Simulation summary

Formula & Space group & Theory & Remark & ni at 900 K [cm^-3] \\
\hline
C7H6CuIN4 & C2 & r2SCAN + SOC & The undoped crystal's own electrons and holes change the coefficient by 10 μV/K or more up to 10¹⁸ per cm³ at 900 K, and the second set's often at heavier doping and lower temperature too. Those values hang on the gap, and on giving electrons and holes the same relaxation time. r2SCAN usually makes a gap too narrow. HSE06 gives these bands a gap of 2.79 eV; The holes are so heavy that they may hop rather than move in bands, which the calculation assumes & 8.3e+16 \\
NdSeF & P4/nmm & DFT-HSE06 & - & 1.3e+15 \\